According to rev-vdW-DF2, the reaction H2* + Cl* → HCl* + H* on Si-terminated IrSi(011) (axes b < a < c) precovered with 8.9 Cl per nm² (1.57 nm² cell) (remark: this method missed its lab check on clean surfaces' barriers) has an activation energy relative to the separately adsorbed reactants of 0.73 eV and a reverse reaction barrier with respect to separately adsorbed products of 0.99 eV.

At the rev-vdW-DF2 level, the band of the symmetric Si-C stretch of CH3 bonded to Si (the higher in wavenumber of 2 such; one mode per cell) at the reacting site after the step N-H* + SiMe3(NMe2) → N-SiMe3* + HNMe2 on AlN(10-10) with 1 ML NH₂ atop surface Al and 1 ML H atop surface N (one per site) (lateral cell size 0.9 nm²) (remark: the product may have lower forms; less sure, as it couples to atoms that were held) shows a band position (harmonic approximation) of 625 cm-1.

At the r²SCAN level, Pt impurity at the (11-22) symmetric tilt boundary with [1-100] tilt axis in hexagonal close-packed Ru (Ru substitutional site, 2.3 Å off the boundary plane, 1 solute/0.95 nm²) (remark: this method missed its lab check) shows an impurity segregation energy with respect to the substitutional position in bulk Ru (negative = attractive) of -0.02 eV.

At the HSE06 on r2SCAN geometries level, BAs (boron arsenide) (F-43m) (uniaxial strain ⊥ (100), zero transverse strain) (remark: on a coarse k-mesh that may miss the band edges) shows a band-gap energy at the highest point of the r2SCAN stress–strain curve of 0.00 eV.

At the TASK level, C_O with added H near the a-Al₂O₃/a-InGaZn₄O₇ interface (at a depth of 1.9 Å in amorphous InGaZn₄O₇ from interface 1) (remark: one site in one model; a metastable level in HSE06; the glass itself may hold the carrier; the passivant doesn't stay bonded at the defect; its depth differs with its charge; the same calculation in HSE06 missed its lab check) shows a Fermi level above the amorphous InGaZn₄O₇ VBM at which charge states +2 and +1 have equal formation energy of 0.82 eV.

According to r2SCAN-D4/SMD//B3LYP-D4, the aqueous HF + H₃O⁺ etch step on an oxidized Ti nitride surface (cluster TiF₃-NHTi(OH)₃, Ti-N bond broken) (route starting with metal binding of the new group, in 1 M pre-associated etchant with 3 extra explicit solvent waters) (remark: this method missed its lab check; in ωB97M-V/SMD it lies below a neighboring minimum, so is no barrier from that side; includes the metal's uptake of water; the metal may hold too few waters; forms with a further bridge, which can be much lower, were left out) has a relative Gibbs energy of TS2 (hydrogen transfer, 25 °C, separated reactants as zero) of -79.5 kJ/mol.

At the r²SCAN level, ZnO (zinc oxide) (P6₃mc) (wurtzite phase, tensile loading in the [2-1-10] direction under 8 GPa constant confining pressure, remaining stresses relaxed, stress and strain measured from the hydrostatically compressed state) shows an ε_trans (⊥ load, ⊥ [0001]) at ε_axial = +1% of -0.6 %, an ε_trans (⊥ load, ⊥ [0001]) at ε_axial = +2.5% of -1.4 %, an ε_trans (⊥ load, ⊥ [0001]) at ε_axial = +5% of -2.8 %, an ε_trans (⊥ load, ⊥ [0001]) at ε_axial = +7.5% of -4.3 %, an ε_trans (⊥ load, ⊥ [0001]) at ε_axial = +10% of -6.0 % and an ε_trans (⊥ load, ⊥ [0001]) at ε_axial = +12.5% of -7.8 %.

According to optB86b-vdW on r2SCAN geometries, a Beᵢ center in VN (vanadium nitride) (P-6m2) (remark: not checked against measurements; a structure wasn't relaxed in its final electronic state) has a heat of solution of Be from bulk beryllium of 1.90 eV.

At the r2SCAN+rVV10 level, a gain peak (mostly the scissor of NH2 bonded to Hf) in the infrared difference spectrum (after less before, reacting groups only, field normal to the surface, 20 cm-1 line width) of the step N-H* + N-Hf(NH2)3* → (N)2Hf(NH2)2* + NH3 (earlier: HfCl4 binds at N-H and loses Cl as HCl, then NH3 replaces the grafted group's Cl with NH2, releasing HCl (three times)) on β-Si3N4(0001) with 6.0 NH2 and 6.0 NH per nm² (1.5 nm² cell) (remark: such values missed their lab check in r2SCAN+rVV10; the product may have lower forms) shows a band position (harmonic approximation) of 1537 cm-1.

According to DD-RSH-CAM, interstitial Cr in galena (PbS) (Fm-3m) (remark: a lower state may be missing; this method missed its lab check on levels) has a 0–0 transition energy for hole capture starting from charge state +1 of 0.44 eV, a lattice reorganization energy λ (h⁺ capture, initial q = +1) of 0.35 eV, a mean phonon energy of the q → q + 1 hole-capture transition with q = +1 of 21 meV, a HR factor S, lower limit (h⁺ capture, charge state +1) of 16.9 and a classical barrier ΔEb for non-radiative hole capture in the +1 charge state of 0.01 eV.

At the DD-PBE0 on r2SCAN geometries level, interstitially incorporated Ir in amorphous MgAl₂O₄ (+1 charge state, Fermi level at the middle of the gap, averaged over supercells using the most stable site in each) (remark: not checked against measurements; a learned potential made the glass) shows an incorporation energy relative to an isolated Ir atom of -3.03 eV.

At the r2SCAN (VASP) level, Ga on Ag's site at the coherent twin boundary on (111) in Ag (Fm-3m) (remark: not checked against measurements) shows a segregation energy at the site closest to the fault plane (negative = bound) of -0.019 eV.

According to r2SCAN on HSE06 geometries, an Al_Y center in bixbyite yttrium oxide (charge +2, spin 1, on the Y site with 6 O at a mean 2.28 Å, about C2 symmetry, nucleus: Y with 6 O at 2.22 to 2.43 Å, 2.24 Å from the atom with the most spin, mean of 2 alike) (remark: the isotropic part lacks core polarization) has a ⁸⁹Y isotropic hyperfine coupling constant of 4.38 MHz and a ⁸⁹Y dipolar hyperfine coupling constant T (A∥ = A_iso + 2T) of 0.09 MHz.

At the ωB97M-V/C-PCM//B3LYP-D4 level, aqueous HF etching of the Hf–O bond of Hf(OH)₃-OY(OH)₂(H₂O) (cluster model of doped/mixed HfO₂) (explicit solvation by 3 further H2O, 1 mol dm⁻³ etchant, mechanism in which the metal first coordinates the new ligand) (remark: this method missed its lab check; a structure keeps a stray imaginary mode; the metal has fewer neighbors than in many solids, so may react far more easily than its film; the metal may hold too few waters; ωB97M-V's barriers on metals are below measured ones; forms with a further bridge, which can be much lower, were left out) shows an overall free-energy barrier ΔG‡ (25 °C, largest climb from the reactants or any earlier minimum) of 60.7 kJ/mol and a log10 k (Eyring, per bond, k in s⁻¹, 25 °C, 1 M etchant) of 2.2.

At the r2SCAN+rVV10 level, Zn/InP(110) (single adatom, bare surface) (remark: this method missed its lab check on barriers; the adatom is metastable, as it's lower once it enters or rearranges the surface) shows a hopping diffusion barrier E_hop along the lowest-barrier direction of 0.524 eV and a hopping barrier in the direction with the second-lowest diffusion barrier of 0.926 eV.

At the rev-vdW-DF2 level, the elementary step CH₂CNCH* → CH₂CN* + CH* on CoSi₂(110) with mixed Co/Si termination shows a stretched C-N bond length in the TS geometry (bond breaking) of 2.25 angstrom, an abs(ν_imag) at the TS, rigid slab of 241 cm-1, a net Bader charge of the adsorbate at the transition state of -2.73 e and an E_ZPE(TS) − E_ZPE(IS) of -0.07 eV.

According to DD-PBE0 on HSE06 geometries, Hf on Si's site next to P on Si's site in alpha-quartz SiO2 (P3221) (charge 0, spin 1/2, about C1 symmetry, nucleus: Hf with 5 O at 1.91 to 2.82 Å, part of the defect, 3.17 Å from the atom with the most spin) (remark: this charge is never the stable one; the isotropic part lacks core polarization) has a ¹⁷⁷Hf Fermi contact hyperfine interaction of 2.12 MHz and a ¹⁷⁷Hf anisotropic hyperfine parameter b (A∥ = a + 2b) of 0.20 MHz.

According to RPBE, PtSi (Pnma) (MnP-type structure, axes b < a < c, in shear on (010) along [100], other stresses relaxed) (remark: in r2SCAN the structure is unstable, or nearly so, even before it's strained; the structure may change to another form before the highest stress; past the peak, where the crystal may have given way) has a true (Cauchy) shear stress when sheared by 40.2% of 4.32 GPa.

At the r2SCAN with HSE06 band edges level, Pt on C's site in Si2CN4 (Aea2) (remark: such peaks were too low in GaN) shows a luminescence band maximum for radiative capture of a hole by the defect with charge -1 of 1.86 eV.

According to LAK on r2SCAN geometries, an In atom (bonded to 6 O; 2.60 Å from the defect) at interstitial H (charge +1; as a hydroxyl; nearest metals In at 2.4 Å, In at 2.6 Å, In at 2.6 Å, In at 2.8 Å and In at 2.9 Å) in amorphous InGaO_x (In/Ga = 3/1) (remark: such values missed their lab check, which had only other elements; a learned potential made the glass) has a ¹¹⁵In nuclear quadrupole coupling constant (C_Q) of -117 MHz.

At the PBEsol ΔSCF on r2SCAN+rVV10 geometries level, a C atom (bonded to 3 H and C; one of 2 alike) of intact adsorbed iPrOH on bare Ta(110) surface (θ = 0.81 nm⁻²) (remark: at best metastable, as a reacted form is lower) shows a binding energy of the C 1s photoemission line (zero at the Fermi level, calibrated using one measured line) of 285.33 eV.

According to HSE06+rVV10 on r2SCAN+rVV10 geometries, one Sc atom on free-standing monolayer h-BN with a four-atom hole (one N and its three neighbours) whose 6 rim atoms each carry one H (remark: the same calculation in r2SCAN+rVV10 missed its lab check) has a penetration transition-state energy vs. free atom of 0.62 eV and an energy relative to an adatom on the pristine sheet at the transition state for passing through of 0.91 eV.

According to PBEsol on HSE06 geometries, vanadium substituting for Ti in tetragonal strontium titanate (charge 0, spin 1/2, about C1 symmetry, nucleus: O with 1 V at 1.93 Å, 1 Ti at 1.96 Å and 2 Sr at 2.67 to 2.73 Å, 1.93 Å from the atom with the most spin) (remark: some of the distortion may be the host's own) has an isotropic ¹⁷O hyperfine constant A_iso of 3.13 MHz, an electron–nuclear dipolar coupling constant T for ¹⁷O (A∥ = A_iso + 2T) of -3.99 MHz, a ¹⁷O CQ of -1.81 MHz and an atomic spin population (Voronoi partitioning) of 0.022 electrons.

According to ωB97M-V/SMD//B3LYP-D4, H₂O₂-mediated In-N cleavage of cluster InCl₂(H₂O)-NHIn(OH)₂(H₂O) (modelling InN) in aqueous solution, O-O bond kept (explicit solvation by 3 further H2O, 1 mol dm⁻³ etchant, mechanism in which the metal first coordinates the new ligand) (remark: this method missed its lab check; the change with temperature is unreliable; the metal has fewer neighbors than in many solids, so may react far more easily than its film; the metal may hold too few waters; ωB97M-V's barriers on metals are below measured ones; forms with a further bridge, which can be much lower, were left out) has an overall free-energy barrier ΔG‡ (80 °C, largest climb from the reactants or any earlier minimum) of 62.1 kJ/mol and a log10 k (Eyring, per bond, k in s⁻¹, 80 °C, 1 M etchant) of 3.7.